Simulation summary

## rhombohedral Li3Ti3Ta5Ir8Si8 (R3m)
r2SCAN meta-GGA results
bulk modulus: 208 GPa

## orthorhombic ordered Mg0.75Cd0.25O (Pmn2_1)
r2SCANh results
cell volume per atom: 12.7 Å³ per atom